Computed values

With RPBE, we obtain for KTiS2 (P-3m1, #164) a density of states N(E) averaged over approximately EF ± 0.2 eV of 0.811 states/eV per atom and an average vF of 2.328 10⁵ m/s. With rSCAN, we obtain for ordered Mg0.5Zn0.5Ag (Fm-3m, #225) a density of states N(E) averaged over approximately EF ± 0.2 eV of 0.251 states/eV per atom and an average vF of 13.94 10⁵ m/s. Calculations on B11 TiAg (P4/nmm) (+3% biaxial strain in the (001) plane, other dimensions held) with PBE+rVV10L yield a density of states N(E) averaged over approximately EF ± 0.2 eV of 0.463 states/eV per atom and an average in-plane stress (tensile positive) of 6.289 GPa. With DFT (PBEsol), we obtain for face-centered cubic Ti a density of states N(E) averaged over approximately EF ± 0.2 eV of 1.639 states/eV per atom, an average vF of 3.589 10⁵ m/s, a GH of 38.31 GPa, a Young's modulus E in the Hill approximation of 103.4 GPa, a C11 of 140.8 GPa and a C12 of 102.0 GPa. Measurements on Ti (P63/mmc) find a shear modulus of 44.8 GPa (99.0% Ti). Measurements on Ti (hcp, P63/mmc) find a Young's modulus of 110 GPa.